Calculated properties

PBEsol+D3 run on magnesium silicon arsenide in P3m1 finished: DOS near EF (about ±0.2 eV) = 0.253 states/eV per atom, ⟨vF⟩ = 3.002 10⁵ m/s
LDA (VWN) run on A15 V3Pb in Pm-3n, uniaxially strained by +0.8% along [111] finished: DOS near EF (about ±0.2 eV) = 1.398 states/eV per atom
r²SCAN+rVV10 run on InAuB2C2 in P-3m1 finished: DOS near EF (about ±0.2 eV) = 0.186 states/eV per atom
RPBE run on CoRu in Pm-3m, cell parameters taken from CoFe finished: DOS near EF (about ±0.2 eV) = 1.689 states/eV per atom, ⟨vF⟩ = 3.215 10⁵ m/s, spin polarization around the Fermi energy = -48.76 %, maximum local spin moment = 1.423 μ_B